1. P63mc GaN(10-10) on Pna21 MgGeN2(100), fit 2: r2SCAN+rVV10 with HSE06 band edges valence band step from the substrate to the film 0.534 eV, conduction band step from the substrate to the film -0.432 eV
2. indium sulfide (001) with a magnesium sulfide (100) overlayer: r2SCAN+rVV10 with HSE06 band edges valence band step from the substrate to the film 0.235 eV, conduction band step from the substrate to the film 2.14 eV
3. F-43m CdSe(110) on F-43m BeS(110): r2SCAN+rVV10 with HSE06 band edges valence band step from the substrate to the film 0.732 eV, conduction band step from the substrate to the film -1.96 eV
4. tin(IV) fluoride (001) with a RbPrSe₂ (101̄4) overlayer: r2SCAN+rVV10 with HSE06 band edges (remark: 4f levels left out) valence band step from the substrate to the film 5.42 eV, conduction band step from the substrate to the film 2.39 eV
5. neodymium niobate (110) with a zinc oxide (101̄0) overlayer: r2SCAN+rVV10 with HSE06 band edges (remark: 4f levels left out) valence band step from the substrate to the film 0.627 eV, conduction band step from the substrate to the film -2.04 eV
6. tellurium (101̄0) with a magnesium iodide (0001) overlayer, lattice match 2: r2SCAN+rVV10 with HSE06 band edges valence band step from the substrate to the film -2.09 eV, conduction band step from the substrate to the film 1.63 eV
7. strontium metaniobate (010) with a sodium chloride (110) overlayer, lattice match 2: r2SCAN+rVV10 with HSE06 band edges valence band step from the substrate to the film 0.182 eV, conduction band step from the substrate to the film 2.36 eV
8. potassium azide (001) with a sodium bromide (100) overlayer: r2SCAN+rVV10 with HSE06 band edges valence band step from the substrate to the film -0.0216 eV, conduction band step from the substrate to the film -0.204 eV
9. F-43m SiC(110) on Pnma YF3(010): r2SCAN+rVV10 with HSE06 band edges valence band step from the substrate to the film 5.35 eV, conduction band step from the substrate to the film -2.74 eV
10. sodium nitrate (0001) with a magnesium bromide (0001) overlayer: r2SCAN+rVV10 with HSE06 band edges valence band step from the substrate to the film 0.364 eV, conduction band step from the substrate to the film 0.693 eV
11. strontium cyanamide (011̄2) with a strontium chloride (110) overlayer: r2SCAN+rVV10 with HSE06 band edges valence band step from the substrate to the film -1.90 eV, conduction band step from the substrate to the film 0.338 eV
12. magnesium sulfide (100) with a sodium chloride (100) overlayer: r2SCAN+rVV10 with HSE06 band edges valence band step from the substrate to the film -1.70 eV, conduction band step from the substrate to the film 1.15 eV
13. thorium oxyselenide (001) with a lead chlorofluoride (001) overlayer: r2SCAN+rVV10 with HSE06 band edges valence band step from the substrate to the film -2.20 eV, conduction band step from the substrate to the film 0.780 eV
14. cadmium diphosphide (100) with an AlGaN₂ (100) [wurtzite (11-20)] overlayer: r2SCAN+rVV10 with HSE06 band edges valence band step from the substrate to the film -1.55 eV, conduction band step from the substrate to the film 0.722 eV
15. potassium manganese fluoride (111) with a rubidium telluride (111) overlayer, lattice match 2: r2SCAN+rVV10 with HSE06 band edges valence band step from the substrate to the film 2.18 eV, conduction band step from the substrate to the film -0.378 eV
16. P63mc CdS(10-10) on I-42m Ag2ZnSnS4(103): r2SCAN+rVV10 with HSE06 band edges valence band step from the substrate to the film -0.720 eV, conduction band step from the substrate to the film 0.146 eV
17. P63/mmc MoSe2(0001) on I4/mmm Sr4As2O(001): r2SCAN+rVV10 with HSE06 band edges valence band step from the substrate to the film -0.723 eV, conduction band step from the substrate to the film -1.07 eV
18. C2221 Y3TaO7(110) on Pnma SnSe(100): r2SCAN+rVV10 with HSE06 band edges valence band step from the substrate to the film -2.75 eV, conduction band step from the substrate to the film 1.34 eV
19. Fd-3m Si(100) on Pnnm OsP2(101): r2SCAN+rVV10 with HSE06 band edges valence band step from the substrate to the film 0.346 eV, conduction band step from the substrate to the film 0.0844 eV
20. zinc orthostannate (010) [spinel (110)] with a silica (100) [P4₁2₁2] overlayer: r2SCAN+rVV10 with HSE06 band edges valence band step from the substrate to the film -2.74 eV, conduction band step from the substrate to the film 2.00 eV
21. gallium arsenide (110) with an InGaAs₂ (100) [zincblende (110)] overlayer: r2SCAN+rVV10 with HSE06 band edges valence band step from the substrate to the film 0.139 eV, conduction band step from the substrate to the film -0.607 eV
22. barium iodide (001) with a strontium fluoride (111) overlayer: r2SCAN+rVV10 with HSE06 band edges valence band step from the substrate to the film -4.27 eV, conduction band step from the substrate to the film 0.900 eV
23. Fm-3m BaF2(111) on R-3m RbSmSe2(0001): r2SCAN+rVV10 with HSE06 band edges (remark: 4f levels left out) valence band step from the substrate to the film -6.07 eV, conduction band step from the substrate to the film 0.251 eV
24. orthorhombic barium titanate (010) with a cesium chloride (110) overlayer: r2SCAN+rVV10 with HSE06 band edges valence band step from the substrate to the film -0.928 eV, conduction band step from the substrate to the film 2.15 eV
25. cubic germanium telluride (100) with a cesium fluoride (100) overlayer: r2SCAN+rVV10 with HSE06 band edges valence band step from the substrate to the film -2.81 eV, conduction band step from the substrate to the film 4.26 eV
26. Pnma YF3(101) on P63/mmc InSe(0001): r2SCAN+rVV10 with HSE06 band edges valence band step from the substrate to the film -4.78 eV, conduction band step from the substrate to the film 4.41 eV
27. Ca₂ZnN₂ (001) with a calcium sulfide (100) overlayer: r2SCAN+rVV10 with HSE06 band edges valence band step from the substrate to the film -2.29 eV, conduction band step from the substrate to the film -0.494 eV
28. lanthanum yttrium oxide (100) with a magnesium phosphide (110) overlayer: r2SCAN+rVV10 with HSE06 band edges valence band step from the substrate to the film 1.93 eV, conduction band step from the substrate to the film -2.19 eV
29. monoclinic HZO (001) [ferroelectric hafnia (100)] with a potassium bromide (100) overlayer: r2SCAN+rVV10 with HSE06 band edges valence band step from the substrate to the film 0.952 eV, conduction band step from the substrate to the film 0.748 eV
30. tetragonal hafnium oxide (100) with a silica (001) [P4₁2₁2] overlayer, lattice match 3: r2SCAN+rVV10 with HSE06 band edges valence band step from the substrate to the film -0.903 eV, conduction band step from the substrate to the film 0.348 eV
31. Sr₃BiN (110) with a lithium chloride (100) overlayer, lattice match 2: r2SCAN+rVV10 with HSE06 band edges valence band step from the substrate to the film -5.03 eV, conduction band step from the substrate to the film 2.14 eV
32. Fm-3m RbCl(110) on R-3m RbHoSe2(10-14): r2SCAN+rVV10 with HSE06 band edges (remark: 4f levels left out) valence band step from the substrate to the film -2.90 eV, conduction band step from the substrate to the film 0.830 eV